| Crystal | Symmetry | Method | Result |
|---|---|---|---|
| rhombohedral SnLiS2 | #166 | r2SCAN | density 4.05 g/cm³; energy above the convex hull of competing phases 97 meV atom⁻¹; crystal binding energy relative to isolated atoms 3.50 eV/atom; density of states at the Fermi level 0.35 per eV per atom |
| tetragonal Ga3CuAs2Te2 | #115 | r2SCAN | density 5.64 g/cm³; energy above the convex hull of competing phases 16 meV atom⁻¹; crystal binding energy relative to isolated atoms 3.21 eV/atom |